DFT results

the attack of HF2⁻, accompanied by NH4⁺, that cleaves the Si–Ge bond of Si(GeH3)3-GeH3 (a molecular model of SiGe) in water (3 further explicit waters, etchant at 1 mol/L, its parts already together, direct path with no adduct) was studied in ωB97M-V/SMD//B3LYP-D4 (remark: this method missed its lab check; ωB97M-V's barriers for Ge and SiGe are far above those from measured etch rates), where its free energy of activation ΔG_act (25 °C, max. rise from reactants or any prior minimum) equals 108.9 kJ/mol and its decadic logarithm of the Eyring–Polanyi rate per bond in s⁻¹ at 25 °C with the pre-formed etchant complex at 1 mol dm⁻³ equals -6.3.

the aqueous-phase hydrolysis of the Si-O linkage by H3O⁺ in the Si(OH)3-OSiH3 cluster representing SiO2 (4 further explicit waters, etchant at 1 mol/L, an alternative to the lowest path found, associative path) was studied in ωB97M-V/C-PCM//B3LYP-D4 (remark: this method missed its lab check; probably too high, as the hydronium must stay beside the bond), where its free energy of activation ΔG_act (25 °C, max. rise from reactants or any prior minimum) equals 92.8 kJ/mol.

the aqueous-phase hydrolysis of the In-N linkage by H3O⁺ in the In(OH)2(H2O)-NHIn(OH)2(H2O) cluster representing InN (3 further explicit waters, etchant at 1 mol/L, hydrolysis) was studied in PBE0-D3(BJ)/SMD//B3LYP-D4 (remark: this method missed its lab check; the metal has fewer neighbors than in many solids, so may react far more easily than its film; the metal may hold too few waters; ωB97M-V's barriers on metals are below measured ones; forms with a further bridge, which can be much lower, were left out), where its free energy of activation ΔG_act (25 °C, max. rise from reactants or any prior minimum) equals 82.3 kJ/mol and its log10 of the per-bond transition state theory rate in s⁻¹ at 25 °C in 1 M etchant equals -1.6.

Within LC-ωPBE-D3(BJ)/SMD//B3LYP-D4, the aqueous cleavage of the Si-Si bond of SiH(OH)-SiH2 in the ring SiH(OH)(SiH2)5 (a cluster model of amorphous silicon) by water (3 further explicit waters, in pure water, an alternative to the lowest path found, associative path) (remark: this method missed its lab check; the vibrations don't confirm a saddle) is found to have a free energy of activation ΔG_act (25 °C, max. rise from reactants or any prior minimum) of 106.5 kJ/mol.

neutral Ge–O bond hydrolysis in Ge(OH)3–OGe(OH)3 (GeO2 cluster model) in water (1 further explicit water, in pure water, associative path) was studied in ωB97M-V/C-PCM//B3LYP-D4 (remark: this method missed its lab check), where its free energy of activation ΔG_act (25 °C, max. rise from reactants or any prior minimum) equals 69.8 kJ/mol and its log10 of the Eyring rate constant per bond (s⁻¹) in pure water at 25 °C equals 0.6.

Within r²SCAN-D4/SMD//B3LYP-D4, the aqueous cleavage of the Ti-N bond of Ti(NH2)3-NHTi(NH2)3 (a cluster model of a nitrogen-rich nitride of Ti) by water (3 further explicit waters, in pure water, hydrolysis) (remark: this method missed its lab check; the metal has fewer neighbors than in many solids, so may react far more easily than its film; the metal may hold too few waters; ωB97M-V's barriers on metals are below measured ones; forms with a further bridge, which can be much lower, were left out) is found to have a free energy of activation ΔG_act (25 °C, max. rise from reactants or any prior minimum) of 22.0 kJ/mol and a log10 of the Eyring rate constant per bond (s⁻¹) in pure water at 25 °C of 8.9.

the aqueous cleavage of the Y-O bond of Y(OH)2(H2O)-OY(OH)2(H2O) (a cluster model of Y2O3) by HF with H3O⁺ (3 further explicit waters, etchant at 1 mol/L, its parts already together, a path on which the metal first binds the new group) was studied in PBE0-D3(BJ)/SMD//B3LYP-D4 (remark: this method missed its lab check; the metal has fewer neighbors than in many solids, so may react far more easily than its film; the metal may hold too few waters; ωB97M-V's barriers on metals are below measured ones; forms with a further bridge, which can be much lower, were left out), where its free energy of activation ΔG_act (25 °C, max. rise from reactants or any prior minimum) equals 42.5 kJ/mol and its decadic logarithm of the Eyring–Polanyi rate per bond in s⁻¹ at 25 °C with the pre-formed etchant complex at 1 mol dm⁻³ equals 5.3.

Within ωB97M-V/C-PCM//B3LYP-D4, the wet-etch step in which H3PO4 cleaves the Si-O bond of Si(CF3)(OH)2-OSiH3, a cluster representing a low-κ film or a silane monolayer, in aqueous solution (3 further explicit waters, etchant at 1 mol/L, associative path) (remark: this method missed its lab check) is found to have a free energy of activation ΔG_act (25 °C, max. rise from reactants or any prior minimum) of 48.9 kJ/mol and a log10 of the per-bond transition state theory rate in s⁻¹ at 25 °C in 1 M etchant of 4.2.